DFT results

Formula  Symmetry  Functional  net magnetization [μ_B/atom]
Nb4C3O2  Cm  r²SCAN  0.00
NaRhGeO4  P4122  r²SCAN  0.00
BaLaY3Si3O13  P21  r²SCAN  0.00
Li2MgNb4O8  R-3m  HSE06  0.00
MnV5Cl12  P-3m1  r2SCAN+U+rVV10  0.00
FeTlAlH6  C2/m  r2SCAN+rVV10  0.00
Ba3LaZr2Ti2N8  Cm  r2SCAN+rVV10  0.00
gallium(III) nitride  Pm-3n  HSE06  0.00
wurtzite-stannite copper zinc tin sulfide  -  HSE06  0.00
Ni9O10  P-1  r2SCAN+U  0.00
MgGeP2  I-42d  r²SCAN  0.00
CsRb5BaSi8O20  Cm  r²SCAN  0.00